GeBi$_{2}$Se$_{4}$, two-dimensional crystal | HSE12s | computed lowest direct bandgap: 0.730 eV
PbCuSbTe$_{3}$ (P2$_{1}$/m), constrained to the BaCuSbTe$_{3}$ lattice | HSE | computed lowest direct bandgap: 1.206 eV
C8H8Fe2N8O4S2 (P-1), at 0.5 GPa | LAK (remark: doubtful: a label or description may not fit the structure that was computed) | computed lowest direct bandgap: 1.415 eV
SbSeI (antimony selenide iodide) (Pnma), ε$_{biax}$ = +0.75% in the (001) plane | r2SCAN+D3(BJ) | computed lowest direct bandgap: 1.679 eV